Calculated properties

Compound, Space group, System, measured, Functional, Remark, Result
YZn2Ge, P4/mmm, +2.4% biaxial strain in the (001) plane, -, PET-OMAD-S (machine-learned potential), -, atomic volume 19 Å³/atom
Cd3HgTl4Cl4, I-42m, -1.2% biaxial strain in the (001) plane, -, HSE06, -, calculated band gap E_g 0.0 eV
Ti2Au3, P4/nmm, -, -, vdW-DF2, -, enthalpy of formation -0.3 eV atom⁻¹
InSb-I, -, -, "band gap = 0.17 eV (zincblende, 300 K)", HSE06, -, calculated minimum direct band gap 0.293 eV
NaSr2InI2Br4, "P1, #1", at p = 0.5 GPa, -, DD-r²SCANH, -, calculated band gap E_g 5.2 eV
L12 Fe3Ga, -, -, -, HSE06, -, lowest q = 0 optical phonon frequency ν_opt (minus sign if imaginary) 193.1 cm^-1
SnGe3SeTe3, R3m, -, -, LDA, -, effective mass of electrons 0.13 m_e
BaCaZn2Si2, "P-3m1, #164", -, -, AM05, -, density of states within about 0.2 eV of the Fermi energy 0.224 states/eV per atom
BaMo2O4, Imma, -, -, HSE06, doubtful, hole effective mass m_h* harmonically averaged over directions 1.847 m_e
Ir2InPb, "P4/mmm, #123", -, -, HSE06, -, atomic volume 18 Å³/atom
MgTiZn, P4/nmm, -, -, HSE06, -, lowest q = 0 optical phonon frequency ν_opt (minus sign if imaginary) 107.9 cm^-1
MgBi2Te4, R-3m, -, -, BEEF-vdW, -, atomic volume 35 Å³/atom
Au2SnGeBr6, R-3, -, -, LDA, -, effective mass of electrons 0.22 m_e
BaZrPt, P4/nmm, -, -, r2SCAN, -, ρ(300 K) 40 μΩ-cm
ScBi5Ga2O2, "I4/mmm, #139", -, -, r2SCAN, doubtful: the cell and its end members may not have kept one structure, energy relative to the composition-weighted average of Sc3GaO and Bi3GaO in their Pm-3m forms -89.94 meV/atom
LiPbNO, R3m, -, -, HSE06, -, calculated minimum direct band gap 0.749 eV
BaCa3Te4, "P4/mmm, #123", -, -, PBEsol, -, enthalpy of formation -1.6 eV atom⁻¹
NbIn2, P4/mmm, -, -, r2SCAN, -, ρ(300 K) 19 μΩ-cm
ZrCo2BSi, I4mm, -, -, LDA, -, calculated band gap E_g 0.0 eV
CsLi2RhCl6, "R-3, #148", -, -, HSE06, -, calculated band gap E_g 3.7 eV
ZnAlSbTe, "R3m, #160", uniaxially strained by -1% along [1-100], -, LAK, -, calculated minimum direct band gap 1.828 eV
HfCuSn, F-43m, on the lattice of HfIrSn, -, HSE06, -, density of states within about 0.2 eV of the Fermi energy 0.441 states/eV per atom; mean Fermi speed 6.654 10⁵ m/s
HfZrS4, "C2/m, #12", uniaxially strained by -1.5% along [010], -, HSE06+D3(BJ), -, calculated minimum direct band gap 1.703 eV
Cu2FeBr4, "I-42m, #121", -, -, HSE06, -, Γ-point frequency of the computational cell's topmost phonon branch 243.7 cm^-1; highest spin magnetic moment among all atomic sites 3.627 μB